DFT results

Within r²SCAN, F_i at the Σ5 (210)[001] STGB in NiAl (CsCl type) (1.36 solute atoms per nm²) is found to have a shortest F-Al distance of 1.90 Å, a Bader charge of the F solute of -1.09 e and an expansion normal to the boundary, relative to the clean one of 0.11 Å.